DFT results

Calculations on a surface Hf atom (bonded to 6 O, and to Cl of the adsorbate; 1.3 Å below the adsorbate-free surface's top heavy atom; one of 4 alike) beside reacted PCl3 (split into Cl2P (on Hf and O) and Cl (on Hf)) on clean m-HfO2(-111) (coverage 0.76 per nm²) with PBEsol ΔSCF on r2SCAN+rVV10 geometries (remark: its lab check passed, but had no case like this; other products may be lower; less sure for a transition metal in a compound) yield a XPS chemical shift of Hf 4f7/2 from the substrate component of 0.13 eV.

Calculations on a Hf atom (bonded to 3 N and 5 C, and to Ge of the surface) of intact adsorbed HfCp(NMe2)3 on clean p(2×2)-reconstructed Si0.5Ge0.5(100) surface with asymmetric dimers (coverage 0.82 per nm²) with r2SCAN ΔSCF on r2SCAN+rVV10 geometries (remark: not checked against measurements; one random arrangement of the alloy; partly dissociated, with a bond stretched by over 18%; at best metastable, as a reacted form is lower; less sure for a transition metal in a compound) yield a Hf 4f7/2 binding energy shift with respect to Hf coordinated by 3 N and 5 C in gas-phase CpHf(NMe2)3 of 0.37 eV, an initial-state part of the Hf 4f7/2 shift (relative to Hf bonded to 3 N and 5 C in gaseous HfCp(NMe2)3) of 1.99 eV and a final-state (screening) part of the Hf 4f7/2 shift (relative to Hf bonded to 3 N and 5 C in gaseous HfCp(NMe2)3) of -1.62 eV.

With RPBE ΔSCF on r2SCAN+rVV10 geometries, we obtain for a Hf atom (bonded to 4 N) of intact adsorbed Hf(NEt2)4 on clean Mo(110) (coverage 0.65 per nm²) (remark: not checked against measurements; less sure for a transition metal in a compound) a core-level Hf 4f7/2 binding-energy shift (relative to Hf bonded to 4 N in gaseous Hf(NEt2)4, after adding the adsorbate-free surface's work function) of 0.00 eV.

With RPBE ΔSCF on r2SCAN+rVV10 geometries, we obtain for a Hf atom (bonded to 4 Br, and to 3 Co of the surface) of intact adsorbed HfBr4 on clean Co(0001) (coverage 1.19 per nm²) (remark: not checked against measurements; about the mean of a spin-split line; less sure for a transition metal in a compound) a shift in Hf 4f7/2 core ionisation energy (binding energy plus adsorbate-free surface work function) relative to hafnium attached to 4 Br in HfBr4 gas of -3.21 eV.

Calculations on a Hf atom (bonded to 4 Cl, and to F of the surface) of intact adsorbed HfCl4 on β-Si3N4(0001) with 6.0 F and 6.0 NH per nm² (coverage 0.67 per nm²) with HSE06 ΔSCF on r2SCAN+rVV10 geometries (remark: not checked against measurements; less sure for a transition metal in a compound) yield a ΔBE(Hf 4f7/2) vs. gas-phase HfCl4 (reference Hf bonded to 4 Cl) of -1.10 eV.

Calculations on a Hf atom (bonded to 6 C and 2 Cl, and to 2 O of the surface) of intact adsorbed HfCp2Cl2 on hydroxyl-covered monoclinic ZrO2(-111) with a bridging OH density of 4.5 × 10¹⁴ cm⁻² (coverage 0.75 per nm²) with HSE06 ΔSCF on r2SCAN+rVV10 geometries (remark: not checked against measurements; partly dissociated, with a bond stretched by over 18%; at best metastable, as a reacted form is lower; a bond of the surface opens; less sure for a transition metal in a compound) yield a core-level Hf 4f7/2 binding-energy shift (relative to Hf bonded to 2 Cl and 10 C in gaseous HfCp2Cl2) of -0.90 eV.